revPBE predicts that Au3Bi [Pmmn] has a density of electronic states g(E) within roughly 0.2 eV on either side of the Fermi level of 0.441 states/eV per atom. DFT (LDA) predicts that a 2D sheet of HfSTe [P3m1, No. 156] (3 layers) has a density of electronic states g(E) within roughly 0.2 eV on either side of the Fermi level of 0.230 states/eV per atom. DFT (PBEsol) predicts that a (110) slab of tantalum (Ta) [Im3̄m, No. 229] (7.0 Å film) has a density of electronic states g(E) within roughly 0.2 eV on either side of the Fermi level of 1.260 states/eV per atom. r2SCAN+D4 gives NaBi(110) [P4/mmm, No. 123] (14.4 Å film) a density of electronic states g(E) within roughly 0.2 eV on either side of the Fermi level of 0.421 states/eV per atom. DFT (PBE) gives TiMoAl₆(010) [C2/m, No. 12] (3.8 Å film) a density of electronic states g(E) within roughly 0.2 eV on either side of the Fermi level of 1.111 states/eV per atom. DFT (PBE) predicts that a slab cut parallel to the (101̄0) plane of tantalum hemicarbide (Ta₂C) (about 8 Å thick, with Nb for the outermost Ta) has a density of electronic states g(E) within roughly 0.2 eV on either side of the Fermi level of 0.786 states/eV per atom. LDA+SOC predicts that PtPdZn₂(001) [Cmcm, No. 63] (4.0 Å film) (remark: doubtful) has a density of electronic states g(E) within roughly 0.2 eV on either side of the Fermi level of 0.359 states/eV per atom. DFT (PBEsol) predicts that MnCo₂(0001) [P3̄m1, No. 164] (5.9 Å film) (remark: doubtful) has a density of electronic states g(E) within roughly 0.2 eV on either side of the Fermi level of 1.609 states/eV per atom. vdW-DF-cx predicts that L21 NbRu₂Al(110) (8.6 Å film) has a density of electronic states g(E) within roughly 0.2 eV on either side of the Fermi level of 0.555 states/eV per atom. DFT (LDA) predicts that face-centered cubic palladium(110) (6.9 Å film) (remark: doubtful: the average over energy may be far from the value at the Fermi level itself, and can even change the other way) has a density of electronic states g(E) within roughly 0.2 eV on either side of the Fermi level of 2.188 states/eV per atom. DFT (PBE) gives Mo₂P₂O(0001) [R3̄m, No. 166] (6.2 Å film) a density of electronic states g(E) within roughly 0.2 eV on either side of the Fermi level of 0.947 states/eV per atom. DFT (PBE) gives a 2D sheet of Janus PtSSe [P3m1, No. 156] (3 layers) (remark: doubtful) a density of electronic states g(E) within roughly 0.2 eV on either side of the Fermi level of 0.134 states/eV per atom. DFT (r2SCAN) gives AgNiIn(100) [I4mm, No. 107] (6.3 Å film) a density of electronic states g(E) within roughly 0.2 eV on either side of the Fermi level of 0.588 states/eV per atom. PBE+rVV10L predicts that 4H hexagonal silver(0001) (4.7 Å film) (remark: doubtful) has a density of electronic states g(E) within roughly 0.2 eV on either side of the Fermi level of 0.298 states/eV per atom. RPBE predicts that LiB₂C₄ [Amm2, No. 38] has a density of electronic states g(E) within roughly 0.2 eV on either side of the Fermi level of 0.221 states/eV per atom. vdW-DF2 predicts that orthorhombic cobalt monophosphide(100) (12.5 Å film) has a density of electronic states g(E) within roughly 0.2 eV on either side of the Fermi level of 0.696 states/eV per atom.